DFT results

Calculations on quadruple perovskite LaCu3Cr4O12 with r²SCAN+U yield a Young modulus of 313 GPa. With r²SCAN+rVV10, we obtain for Ag3Hg2In3Te8 [P-4] a Young modulus of 36 GPa. Calculations on L12 ScIr3 with DFT-r2SCAN yield a Young modulus of 318 GPa. Calculations on Cd2TeO5 [No. 15] with DFT-r2SCAN yield a Young modulus of 101 GPa. Calculations on tetragonal dimanganese antimonide with DFT-r2SCAN yield a Young modulus of 50 GPa.